We ran RPBE on the Ti6CN5(131) surface (space group C2/m, No. 12) (remark: on (131), N next to Ti, H to N) and found that its E_ads(dissociated NH3, adjacent fragments, RPBE) is 0.49 eV.